Simulation summary

In experiments on PbS (Fm-3m), the electron affinity is 4.6 eV (300 K). At the HSE06 level, the (110) face of galena (lead sulphide) (8.5 Å slab) shows an electron affinity (EA) of 3.0 eV.
At the PBE+D3(BJ) level, a sheet of 2H-WSSe (2L) (remark: doubtful) shows an electron affinity (EA) of 4.6 eV.
At the revPBE level, a (11-20)-oriented CuPt-ordered InP<sub>0.5</sub>As<sub>0.5</sub> surface (4.2 Å slab) shows an electron affinity (EA) of 3.4 eV.
According to PBE+D3(BJ), a sheet of Sn2Ge2SeS7 (remark: doubtful) has an electron affinity (EA) of 5.8 eV.
According to HSE06@PBE, a (0001)-oriented ilmenite-type zinc tin trioxide surface (#148) (9.5 Å slab) has an electron affinity (EA) of 4.7 eV.
According to PBEsol, a (100)-oriented ordered Sn<sub>0.5</sub>Si<sub>0.5</sub>O<sub>2</sub> surface (#82) (13.1 Å slab) has an electron affinity (EA) of 5.5 eV.
In experiments on SnS2 (P-3m1), the electron affinity is 4.16 eV (single crystal, 300 K, slight surface contamination, possible band bending, XPS and IPES). At the LDA level, a sheet of 4H-tin(IV) sulfide (#186) (4L) (remark: doubtful) shows an electron affinity (EA) of 5.6 eV.
At the PBE level, a (110)-oriented cubic boron monoarsenide surface (#216) (10.1 Å slab) shows an electron affinity (EA) of 4.5 eV.
According to HSE06, Ga substituting for Cd in a sheet of CdI2 (1 in 12) has an electron affinity (EA) of 5.0 eV.
At the HSE06@PBE level, a (001)-oriented rock-salt magnesium sulphide surface (#225) (15.5 Å slab) shows an electron affinity (EA) of 2.2 eV.
At the r2SCAN level, the (101) surface of ZnGa2S4 (I-42m) (4.6 Å film) shows an electron affinity (EA) of 4.1 eV.
According to PBE, the (110) surface of CsRbGeF6 (F-43m) (9.5 Å film) has an electron affinity (EA) of 2.3 eV.